First-principles data

## BiAc4Sb3O4 (Pmm2)
r2SCAN+rVV10 results
width of the clear window above the lowest plasmon: 0.00 eV
width of the hyperbolic range of photon energy: 2.29 eV
chroma C*: 16
lightness L*: 79
redness a*: 7
yellowness b*: 14

## Cu2SeS (P-6m2)
DFT-r2SCAN results
width of the clear window above the lowest plasmon: 0.13 eV
width of the hyperbolic range of photon energy: 0.37 eV
chroma C*: 12
lightness L*: 59
redness a*: -9
yellowness b*: 8

## Ta2Si2CN4 (P-3m1)
r2SCAN+rVV10 results
width of the clear window above the lowest plasmon: 0.00 eV
width of the hyperbolic range of photon energy: 1.52 eV
chroma C*: 6
lightness L*: 57
redness a*: -1
yellowness b*: -6

## Zn4Cu3Pd (Im-3m)
DFT-r2SCAN results
width of the clear window above the lowest plasmon: 0.00 eV
width of the hyperbolic range of photon energy: 0.00 eV
chroma C*: 47
lightness L*: 94
redness a*: -11
yellowness b*: 45

## NbAuHg2F6 (P-31m)
DFT-r2SCAN results
width of the clear window above the lowest plasmon: 0.00 eV
width of the hyperbolic range of photon energy: 2.56 eV
chroma C*: 18
lightness L*: 81
redness a*: 0.00
yellowness b*: 18

## GaYO (Cmcm)
r2SCAN+rVV10 results
width of the clear window above the lowest plasmon: 0.36 eV
width of the hyperbolic range of photon energy: 2.01 eV
chroma C*: 12
lightness L*: 69
redness a*: 5
yellowness b*: 11

## Bi4Sr3I2 (I4/mmm)
DFT-r2SCAN results
width of the clear window above the lowest plasmon: 0.00 eV
width of the hyperbolic range of photon energy: 2.00 eV
chroma C*: 18
redness a*: -2
yellowness b*: 18
least plasma energy over polarisations: 0.26 eV

## Ta3O7 (I-4m2)
r2SCAN+rVV10 results
width of the clear window above the lowest plasmon: 2.54 eV
width of the hyperbolic range of photon energy: 0.31 eV
chroma C*: 29
lightness L*: 34
redness a*: 29
yellowness b*: 2

## Zr2MgCF4 (P-3m1)
r2SCAN+rVV10 results
width of the clear window above the lowest plasmon: 0.05 eV
width of the hyperbolic range of photon energy: 2.09 eV
chroma C*: 40
lightness L*: 76
redness a*: 2
yellowness b*: 40

## AlB2-type CaB2
DFT-r2SCAN results
width of the clear window above the lowest plasmon: 0.00 eV
width of the hyperbolic range of photon energy: 0.61 eV
chroma C*: 19
lightness L*: 64
redness a*: 7
yellowness b*: -18

## TaTlS2 (P6_3/mmc)
DFT-r2SCAN results
width of the clear window above the lowest plasmon: 0.00 eV
width of the hyperbolic range of photon energy: 0.31 eV
chroma C*: 10
lightness L*: 58
redness a*: 9
yellowness b*: -4

## Nb2SrBaO6 (P4/mmm)
DFT-r2SCAN results
width of the clear window above the lowest plasmon: 0.55 eV
width of the hyperbolic range of photon energy: 0.00 eV
chroma C*: 82
lightness L*: 58
redness a*: 60
yellowness b*: 55

## PdRhMg2Sb2 (P-4m2)
DFT-r2SCAN results
width of the clear window above the lowest plasmon: 0.00 eV
width of the hyperbolic range of photon energy: 0.00 eV
chroma C*: 31
lightness L*: 68
redness a*: 17
yellowness b*: 26

## CuSeS (Pca2_1)
DFT-r2SCAN results
width of the clear window above the lowest plasmon: 0.00 eV
width of the hyperbolic range of photon energy: 0.00 eV
chroma C*: 21
lightness L*: 56
redness a*: -10
yellowness b*: -18

## YN6 (P63/m)
DFT-r2SCAN results
width of the clear window above the lowest plasmon: 0.00 eV
width of the hyperbolic range of photon energy: 0.27 eV
chroma C*: 18
lightness L*: 68
redness a*: -3
yellowness b*: -18

## TaMoS4 (Pmma)
DFT-r2SCAN results
width of the clear window above the lowest plasmon: 0.00 eV
width of the hyperbolic range of photon energy: 0.22 eV
chroma C*: 5
lightness L*: 65
redness a*: -3
yellowness b*: -4